Compound, Space group, Theory, Remark, Energy of formation [eV per atom]
Mg2Hg2STe3, Pmm2, PET-OMat-S (machine-learned potential), -, -0.56
orthorhombic CoNbSi2, Pmmm, DFT (PBE), -, -0.28
La2ZnTiO6, R-3, DFT-LDA, -, -3.28
cubic La2TiGaS6, Fm-3m, SevenNet-l3i5 (machine-learned potential), -, -1.34
hexagonal Li4SrCS, P-6m2, SevenNet-l3i5 (machine-learned potential), -, -0.18
TiNiCuZn, P4mm, AM05, doubtful: it includes the strain energy of another functional's geometry, -0.21
tetragonal TlAlCl4, I4/mcm, DFT (PBE), -, -1.30
TaVN2, Pmm2, PET-MAD-S 1.6 (machine-learned potential), -, -1.35